DFT results

PtCu4 (space group I4/m) was studied in DFT-HSE06 (remark: doubtful: it includes the strain energy of another functional's geometry), where its ΔE$_{f}$ equals -0.13 eV per atom.
A neutral Ta vacancy in Ta2PdSe6 (space group C2/m) (27-atom cell, from the pure elements) was studied in rVV10, where its energy of formation equals 4.68 eV.